Calculated properties

| compound | case | functional | remark | result |
|---|---|---|---|---|
| Cu(111) (clean surface) | C atom (bonded to 3 H and C; one of 4 alike) of intact adsorbed Zr(NEtMe)4, adsorption density 0.67 nm⁻² | RPBE ΔSCF on r2SCAN+rVV10 geometries | not checked against measurements; the hole is probably overscreened in this small cell; a charge-transfer final state, so the main line may lie higher | core-level C 1s binding-energy shift (relative to C bonded to 3 H and C in gaseous Zr(NEtMe)4, after adding the adsorbate-free surface's work function) 0.21 eV |
| hydroxylated m-HfO<sub>2</sub>(-111) with terminal and bridging OH coverages of 2.3 and 2.3 nm⁻² | C atom (bonded to 3 H and N; one of 8 alike) of intact adsorbed Hf(NMe2)4, adsorption density 0.76 nm⁻² | r2SCAN ΔSCF on r2SCAN+rVV10 geometries | not checked against measurements; at best metastable, as a reacted form is lower | core-level shift of C 1s, referenced to C bonded to 3 H and N in isolated Hf(NMe2)4, mean of 8 such atoms -0.70 eV; initial state contribution to the C 1s XPS shift relative to C bonded to 3 H and N in Hf(NMe2)4 vapour, mean of 8 such atoms 0.34 eV; final-state (screening) contribution to the C 1s core-level shift relative to C bonded to 3 H and N in gaseous Hf(NMe2)4, a mean over 8 such atoms -1.04 eV |